Calculated properties

Crystal; Space group; Theory; V/N [A^3/atom]
rhombohedral Rb₄Sc₃PaSe₈; No. 166; r2SCAN+rVV10; 28.2
orthorhombic YSn₂; No. 63; DFT (r2SCAN); 26.4
rhombohedral K₄NaPu₃O₈; No. 166; DFT (r2SCAN); 16.7
hexagonal YMg₅; No. 191; DFT (r2SCAN); 25.0
orthorhombic Zr₄NiCu; No. 65; DFT (r2SCAN); 18.9
CaZn3In; Cmme; DFT (r2SCAN); 20.4
tetragonal Mg₂NbRh₅B₂; No. 127; DFT (r2SCAN); 13.3
rhombohedral KAgB₂Br₈; No. 148; r2SCAN+rVV10; 26.6
cubic Ra₂YIrO₆; No. 225; DFT (r2SCAN); 15.0
La5In; Cmmm; DFT (r2SCAN); 34.1
Rb3LiTl2F9; P-3m1; DFT (r2SCAN); 16.8
tetragonal PtGaSi; No. 129; DFT (r2SCAN); 16.6
monoclinic Na₂UZrN₄; No. 10; DFT (r2SCAN); 13.9
Ba3SrAu3; P21/m; DFT (r2SCAN); 40.6
cubic Zr₄Fe₇Si₆; No. 229; DFT (r2SCAN); 14.2
monoclinic CsBiMgTe₃; No. 11; r2SCAN+rVV10; 39.9
CoNi2Zn4; I4/mmm; DFT (r2SCAN); 12.8
orthorhombic Cs₃NaSe₂; No. 72; r2SCAN+rVV10; 39.7
monoclinic SrPuF₅; No. 15; DFT (r2SCAN); 14.7
V6Mo5Si; Immm; DFT (r2SCAN); 14.1
BaSr3Mg4; P4/mmm; DFT (r2SCAN); 38.1
tetragonal La₂RhPt₃Ge₄; No. 115; DFT (r2SCAN); 19.2
orthorhombic Rb₂CrSe₃; No. 63; r2SCAN+rVV10; 30.2
monoclinic Rb₂SmHoTe₄; No. 10; r2SCAN+rVV10; 37.1
tetragonal FeNi₂GaN; No. 123; DFT (r2SCAN); 10.7
monoclinic Ag₈InGa₂; No. 12; DFT (r2SCAN); 17.4
monoclinic K₂MnPu₂Se₆; No. 12; r2SCAN+rVV10; 29.8
BaCaAu5Si2; P4/mmm; DFT (r2SCAN); 24.2
monoclinic Ba₂CaIn₂As₄; No. 12; r2SCAN+rVV10; 28.7
triclinic Ag₆MgMo₁₀O₃₃; No. 1; r2SCAN+U; 13.7
tetragonal Ru₂AgZn₉; No. 123; DFT (r2SCAN); 13.9
Pb2Cu3Cl8; C2/m; r2SCAN+rVV10; 23.9